Calculations on V2WC (Cmcm, No. 63) (+2% uniaxial strain along [100]) with r2SCAN yield an average volume per atom of 11.4 Å3/atom. Calculations on Mg4CdS2Se3 (Imm2, No. 44) with HSE06 (remark: doubtful) yield a hole conductivity effective mass (directional harmonic mean) of 0.680 mₑ. Calculations on ordered Ga0.2Al0.8As (I-4m2, No. 119) (+2% uniaxial strain along [110]) with vdW-DF yield a calculated band gap of 1.61 eV. Calculations on Cd6Mo (Fm-3m, No. 225) with PET-OMat-S (machine-learned potential) yield an enthalpy of formation of 0.13 eV per atom.